SrPtIn (space group Pnma) | r2SCAN | electronic DOS at the Fermi energy: 0.48 per eV per atom